Computed values

Task: estimate the r2SCAN result for Mn2Pt9Cu in P4/mmm.
Answer: computed E_gap 0.00 eV

Task: estimate the r2SCAN result for TaNi8 in I4/mmm (remark: metallic, and in good metals electrons carry most of the heat).
Answer: ratio of bulk to shear moduli (K/G) 2.39, longitudinal acoustic velocity 5.75 km/s, shear sound velocity 2.98 km/s, Debye velocity 3.34 km/s, Debye temperature 445 K and minimum lattice thermal conductivity 1.3 W/m-K

Task: estimate the r2SCAN result for TaReSi in P-62m.
Answer: Vzz(Ta) 19.6 ×10²¹ V/m², Ta-site field-gradient asymmetry parameter 0.00, absolute value of the nuclear quadrupole coupling constant of tantalum 1500 MHz, highest ν_NQR(Ta) 322 MHz, Vzz(Re) 17.0 ×10²¹ V/m² and Re-site field-gradient asymmetry parameter 0.30

Q: What does r2SCAN give for LaYPdSe3 in P2_1/m?
A: The computed direct band gap is 0.22 eV.

Q: What does r2SCAN+U give for Rb2KUCl6 in C2/m?
A: The U 5f-band center vs. VBM (occupied states) is -0.09 eV, the per-atom electron population of the occupied Cl(3p) states is 5.6 and the Cl 3p-band center vs. VBM (occupied states) is -4.07 eV.

Task: estimate the r2SCAN + SOC result for TiCoRhAl in F-43m.
Answer: magnetocrystalline anisotropy K -0.49 MJ/m³ and magnetic anisotropy ΔE -0.16 meV per magnetic atom

Task: estimate the r2SCAN result for La2Ni4CuGe3 in P-4m2.
Answer: per-atom electron population of the occupied Cu(3d) states 9.7, Cu 3d-band center vs. EF (occupied states) -2.92 eV, per-atom electron population of the occupied Ge(4s) states 1.4, Ge 4s-band center vs. EF (occupied states) -8.91 eV, per-atom electron population of the occupied Ge(4p) states 3.1 and Ge 4p-band center vs. EF (occupied states) -3.08 eV

Task: estimate the r2SCAN result for NaCoMnSe3 in P2_1/m.
Answer: average Bader charge of Na 0.87 e, average Bader charge of Co 0.71 e, average Bader charge of Mn 1.17 e and average Bader charge of Se -0.92 e

Task: estimate the r2SCAN result for Na2InPuF8 in Pmmm.
Answer: electron effective mass for density of states calculations 6.3 m_e, conduction band effective density of states Nc at 300 K 4e+20 cm⁻³, spacing of the two lowest conduction bands in the spin channel of the CBM 0.14 eV, energy of the opposite-spin conduction band minimum above the CBM 0.15 eV, hole effective mass 39 m_e and m*_DOS,h 18 m_e

Q: What does r2SCAN give for CsKZnSn in P2_1/m?
A: The energy above the convex hull is 0.0 meV per atom, the cohesive energy Ec is 1.82 eV/atom, the theoretical density is 3.77 g/cm^3 and the energy of formation including the spin-orbit interaction is -0.259 eV/atom.

Task: estimate the r2SCAN+rVV10 result for BaSrSn2Se4 in P2/m.
Answer: first-neighbor distance r(Sn–Se) 3.03 Å, first-neighbor distance r(Sr–Se) 3.14 Å and first-neighbor distance r(Ba–Se) 3.21 Å

Q: What does r2SCAN+U+rVV10 shifted to the HSE06 gap give for alpha-chromium tetrafluoride in P4_2/mnm?
A: The long-wavelength refractive index is 1.69, the high-frequency dielectric constant is 2.85, the refractive index at 589 nm is 1.72, the optical birefringence (λ → ∞) is 0.181, the birefringence at 589 nm is 0.197 and the Abbe's number is 31.